Simulation summary

- La-Pt-In compound La3Pt2In3 (No. 189): r2SCAN colour CIELAB (L*) 77, colour CIELAB (a*) 3, colour CIELAB (b*) 9, colour CIELAB (C*) 10
- Ca2RhPt3Sn4 (P-4m2): r2SCAN colour CIELAB (L*) 82, colour CIELAB (a*) 0.00, colour CIELAB (b*) 16, colour CIELAB (C*) 16
- Ca-Sc-Pd compound CaSc3Pd4 (No. 123): r2SCAN colour CIELAB (L*) 74, colour CIELAB (a*) 8, colour CIELAB (b*) 13, colour CIELAB (C*) 16
- Zr2Rh5InB2 (P4/mbm): r2SCAN colour CIELAB (L*) 76, colour CIELAB (a*) 5, colour CIELAB (b*) 3, colour CIELAB (C*) 6